Computed values

We ran HSE06 (relaxed in HSE06) on the N_O defect in a-In-Ga-Zn-O with a cation ratio of In:Ga:Zn = 5:1:3 (former O site (originally 3 × In at 2.07/2.23/2.34 Å, 1 × Zn at 2.15 Å)) (remark: a learned potential made the glass; not checked against measurements, and a related check on crystals missed; one site in one model; may include the glass's own relaxation) and found that its effective correlation energy U is 0.55 eV. When the gas-phase dissociative ionization e⁻ + nBuSH → CH2CH2SH⁺ (rearranged) + C2H5 + 2 e⁻ (parent molecule: 1-butanethiol) is calculated with r²SCAN-D4//ωB97X-D3(BJ) (remark: not checked against measurements), the thermochemical threshold energy at 0 K is 10.07 eV. When the reaction 1/2 H2(g) → H(surface) on Ni(110) slab, initially bare, with H surface coverage of 23.6 atoms per square nanometre (simulation cell with a 0.68 nm² cross-section parallel to the surface) is calculated with r²SCAN+rVV10 (remark: this method missed its lab check; its electronic state is in doubt), the mean reaction energy (from zero up to this coverage) is -0.42 eV and the mean reaction energy (from 17.7 per nm² up to this coverage) is -0.22 eV. We ran r²SCAN-D4//ωB97X-D3(BJ) on the gas-phase dissociative ionization e⁻ + GaCl2(dmae) → GaCl2 + dmae⁺ (rearranged) + 2 e⁻ (dmae: 2-dimethylaminoethoxo) (remark: not checked against measurements) and found that its thermochemical threshold energy at 0 K is 9.60 eV. When the reaction Hf* + 2 BCl3(g) → [2 B in Hf's place, with 2 Cl adsorbed]* + HfCl4(g) at a top Hf atom (originally bonded to 6 O) on bare monoclinic HfO2(-111) (1.31 nm² cell) is calculated with r²SCAN+rVV10 (remark: not checked against measurements), the reaction energy of the conversion is -4.74 eV. When the gas-phase reaction Ga(iPr-amd)3 → Ga(iPr-amd)2 + iPr-amd (iPr-amd: N,N'-diisopropylacetamidinato) is calculated with a collision-limit estimate on ωB97M(2)//PBE0-D3(BJ) (remark: not checked against measurements), the log10 of an upper bound on the high-pressure rate constant in s⁻¹ (200 °C) is -18.0, the log10 of an upper bound on the high-pressure rate constant in s⁻¹ (300 °C) is -11.0 and the log10 of an upper bound on the high-pressure rate constant in s⁻¹ (400 °C) is -6.0. We ran r²SCAN+rVV10 on Ti(NMe2)4 adsorbed on bare bixbyite Y2O3(111) (associative (non-dissociative) adsorption at 0.52 nm⁻²) and found that its shortest bond from adsorbate N to surface Y is 2.45 Å, its shortest bond from adsorbate Ti to surface O is 1.90 Å, its largest change in Ti-N bond length on adsorption is 0.310 Å, its largest change in C-H bond length on adsorption is 0.021 Å and its largest change in C-N bond length on adsorption is 0.019 Å. We ran rev-vdW-DF2 on the reaction MoCp(CO)2* → Mo(CO)2* + (Cp)* on Mo(111) (remark: this method puts whole depositions too far uphill) and found that its reaction energy (each species adsorbed separately) is 0.02 eV.